DFT results

rev-vdW-DF2//r²SCAN+rVV10 run on amorphous Si3N4 with 4.3 NH2 and 4.3 NH per nm², tetrakis(dimethylamido)hafnium adsorbed on a full inhibitor layer of butyltrihydroxysilane (bound by Si(nBu)(OH)3 + NH2* → SiC4H11O3* + NH3; 3.4 per nm²), less one molecule per cell,, 1.16 nm² cell (remark: not checked against measurements; one patch of a glass that a learned potential made; the reference layer relaxed to a lower form; the slab has a lower form) finished: molecular E_ads, negative for exothermic adsorption = -1.20 eV
rev-vdW-DF2//r²SCAN+rVV10 run on methylated amorphous SiO2 (a model of SiOCH), with 2.8 Si-CH3 and 1.4 OH per nm², tris(tert-butoxy)(hydroxy)silane adsorbed, 1.45 nm² cell (remark: not checked against measurements; one patch of a glass that a learned potential made; the slab may have a lower form) finished: molecular E_ads, negative for exothermic adsorption = -0.99 eV
r²SCAN+rVV10 run on clean W(110), (cyclopentadienyl)tris(dimethylamido)hafnium adsorbed on a full inhibitor layer of butanal (bound by butanal → C4H7O* + ½ H2; 4.0 per nm²), lateral cell area: 1.48 nm² (remark: not checked against measurements) finished: molecular E_ads, negative for exothermic adsorption = -0.70 eV
rev-vdW-DF2//r²SCAN+rVV10 run on clean Ru(0001), (ethylcyclopentadienyl)(pyrrolyl)ruthenium adsorbed on a full inhibitor layer of aniline (bound by aniline → C6H6N* + ½ H2; 1.9 per nm²), lateral cell area: 1.57 nm² (remark: not checked against measurements; the inhibitors move aside, over an unknown barrier) finished: molecular E_ads, negative for exothermic adsorption = -1.54 eV
r²SCAN+rVV10 run on bare Cu(111), bis(cyclopentadienyl)ruthenium adsorbed on a full inhibitor layer of butanethiol (bound by BuSH → C4H9S* + ½ H2; 6.1 per nm²), less one molecule per cell,, 1.48 nm² cell (remark: not checked against measurements) finished: molecular E_ads, negative for exothermic adsorption = -0.50 eV
rev-vdW-DF2//r²SCAN+rVV10 run on non-crystalline HfO2 with 6.7 surface OH groups per square nanometer, (cyclopentadienyl)tris(dimethylamido)hafnium adsorbed on a full inhibitor layer of bis(dimethylamino)dimethylsilane (bound by SiMe2(NMe2)2 + H* → SiC4H12N* + C2H7N; 1.7 per nm²), lateral cell area: 1.19 nm² (remark: not checked against measurements; one patch of a glass that a learned potential made) finished: molecular E_ads, negative for exothermic adsorption = -0.61 eV
ωB97M-V//r²SCAN+rVV10 run on non-crystalline Al2O3 with 7.2 surface OH groups per square nanometer, HfCl4 adsorbed on a full inhibitor layer of ethanol (bound by EtOH + OH* → C2H5O* + H2O; 5.4 per nm²), lateral cell area: 1.11 nm² (remark: not checked against measurements; one patch of a glass that a learned potential made; the slab has a lower form) finished: molecular E_ads, negative for exothermic adsorption = -1.18 eV